Computed values

ReO3-type ZrCaF6 was studied in GGA-PBEsol, where its atomic volume equals 19.3 Å³ per atom.
The neutral point defect V_W in Mo5W2 (space group #139) (periodic cell with 35 atoms) was studied in r2SCAN+SOC, where its average DOS within approximately ±0.4 eV of the Fermi level equals 0.544 states/eV per atom.
Within r²SCAN, Al4CuCoRu2 (110) (space group #99) (film 10.5 angstroms in thickness) (remark: doubtful: it includes the strain energy of another functional's geometry) is found to have a specific surface energy of 2.03 J m-2.
Within r²SCAN, Nb8Ti2Ge3Si3 (space group #1) is found to have a unit cell dimension a of 5.043 Å, a b lattice parameter of 7.580 Å and a unit cell dimension c of 7.583 Å.
Within PBE0-1/3, Hg3CdS4 (space group #215) is found to have a calculated bandgap energy of 2.03 eV.
Within revTPSS, the neutral point defect V_Ru (next to 4 Al and 4 Nb) in Al3Ru6Nb2Ti (space group #139) (24-atom cell, chemical potentials of the pure elements) (remark: doubtful: it includes the strain energy of another functional's geometry) is found to have a formation enthalpy of 2.49 eV.
Within vdW-DF, Al4N2PAs (space group #160) is found to have an average DOS within approximately ±0.4 eV of the Fermi level of 0.082 states/eV per atom.
Within r2SCAN+D4, a neutral K vacancy (10-fold site) in K2P3 (space group Fddd) (40-atom cell) is found to have a calculated maximum gap around the Fermi energy of 1.140 eV and a calculated E_LUMO − E_HOMO of 0.058 eV.